Q: What does DD-RSH-CAM give for the W_i defect in Mg3CdTe4 (magnesium cadmium telluride) in P-43m (an ordered alloy)?
A: The minimum W–Te interatomic distance in charge state +3 is 2.94 Å, the minimum W–Te interatomic distance in charge state +2 is 2.92 Å, the minimum W–Te interatomic distance in charge state +1 is 2.87 Å and the minimum W–Cd interatomic distance in charge state 0 is 2.71 Å.